Simulation summary

Q: What does DFT-r2SCAN give for InGaN2 in P-4, #81?
A: The crystallographic density D_x is 6.61 g/cm3, the E_hull (compound itself excluded from the hull) is 50 meV/atom and the cohesive energy of the solid is 4.03 eV per atom.

Task: estimate the the study of doping limits (r²SCAN, against HSE06's band edges) result for Cu2CdO4 in Fddd, #70.
Answer: E_CBM − E_pin for n-type doping -0.40 eV and p-type doping limit above the VBM 0.55 eV

Q: What does DFT-r2SCAN give for CuAgAl in P2/m, #10?
A: The ΔE_f is -0.10 eV per atom.

Task: estimate the DFT-r2SCAN result for TiGe3O8(20-1) surface in C2/m, #12.
Answer: ionization potential (IP) 8.11 eV

Q: What does optB86b-vdW give for SnGeSe2 in R3m?
A: The ΔE_f is -0.34 eV per atom.

Task: estimate the DFT-r2SCAN result for TaCo in Pnma, #62.
Answer: crystallographic density D_x 14.01 g/cm3, E_hull (compound itself excluded from the hull) 69 meV/atom, cohesive energy of the solid 6.48 eV per atom and D(E_F) 0.34 per eV per atom

Q: What does DFT-r2SCAN give for Li2HgGaAlS5 in C2, #5?
A: The ΔE_f is -1.09 eV per atom.

Q: What does an optimally tuned hybrid (PBE-based, with a spin-orbit correction) give for Cs6CaV2O8Te in P-3m1, #164?
A: The computed difference between the minimum direct gap and the fundamental gap with the optimally tuned hybrid functional is 0.21 eV.

Q: What does the study of doping limits (r²SCAN, against HSE06's band edges) give for SrCu2O2 in I41/amd?
A: The E_CBM − E_pin for n-type doping is 1.65 eV and the p-type doping limit above the VBM is -0.28 eV.

Task: estimate the DFT-HSE06 result for TiWCS2 in P3m1, #156.
Answer: computed min. direct gap 1.03 eV

Q: What does DFT-r2SCAN give for InAlSe3 in Cc?
A: The K_0 is 30 GPa.

Q: What does r²SCAN+rVV10 give for Mg3Se2S(310) surface in Cmc21, #36?
A: The surface energy per unit area is 0.63 J m⁻².

Task: estimate the r²SCAN+rVV10 result for BaGeC in Immm, #71.
Answer: computed band gap E_g 0.00 eV

Task: estimate the DFT-r2SCAN result for Pb3LaRhTi3O12 in R3, #146.
Answer: magnetization M 0.00 Bohr magnetons per atom

Q: What does r²SCAN+rVV10, without spin-orbit coupling, averaged at 300 K, over all directions give for Rb2TeO3 in P21/c?
A: The ⟨m_h*⟩ is 4.01 m_0.

Q: What does DFT-r2SCAN give for the point defect H_i in ScMg7 in P-43m, #215?
A: The binding energy E_b of one inserted H atom is 1.08 eV, the volume occupied by a single inserted H atom is 1.0 Å3 and the change in total magnetic moment of the cell on adding one H atom is 0.00 μ_B.